According to r2SCAN+rVV10, an unsupported 16-cation-layer (101) slab cleaved from ferroelectric o-HfO2 (Pca21) (polar axis: c, adsorbates: none, face labels: as-cut polarization) (remark: not checked against measurements; the film left that phase as it relaxed, and what it became depends on the search; the phase may yet survive in DFT; a lower form may have been missed) has a layer-averaged cation Bader charge (cation layer 1, numbered from the positive face of the polarisation) of 2.58 e, a layer-averaged cation Bader charge (cation layer 2, numbered from the positive face of the polarisation) of 2.64 e, a layer-averaged cation Bader charge (cation layer 3, numbered from the positive face of the polarisation) of 2.66 e, a layer-averaged cation Bader charge (cation layer 4, numbered from the positive face of the polarisation) of 2.66 e, a layer-averaged cation Bader charge (cation layer 5, numbered from the positive face of the polarisation) of 2.66 e and a layer-averaged cation Bader charge (cation layer 6, numbered from the positive face of the polarisation) of 2.67 e.
At the r2SCAN+rVV10 level, a free-standing (111) film of 5 cation layers cut from non-polar orthorhombic (Pbcn) Hf0.5Zr0.5O2 (indexed on a 4.9 × 5.7 × 5.2 Å cell, Hf and Zr in alternate planes, with 4 H2O taken up on each face per 48 Å² cell) (remark: not checked against measurements; some molecules are loosely bound and turn easily; sensitive to the arrangement of H) shows a mean Bader charge of the cations in cation layer 1 from the higher-vacuum-level face of 2.68 e, a mean Bader charge of the cations in cation layer 2 from the higher-vacuum-level face of 2.68 e, a mean Bader charge of the cations in cation layer 3 from the higher-vacuum-level face of 2.68 e, a mean Bader charge of the cations in cation layer 4 from the higher-vacuum-level face of 2.68 e and a mean Bader charge of the cations in cation layer 5 from the higher-vacuum-level face of 2.68 e.
According to r2SCAN+rVV10, a freestanding (110)-oriented monoclinic ZrO2 (P21/c) thin film with a thickness of 8 cation layers (pristine surface) (remark: not checked against measurements) has a mean QTAIM charge of the cations in cation plane 1 from the surface (top and bottom averaged) of 2.59 e, a mean QTAIM charge of the cations in cation plane 2 from the surface (top and bottom averaged) of 2.65 e, a mean QTAIM charge of the cations in cation plane 3 from the surface (top and bottom averaged) of 2.67 e and a mean QTAIM charge of the cations in cation plane 4 from the surface (top and bottom averaged) of 2.67 e.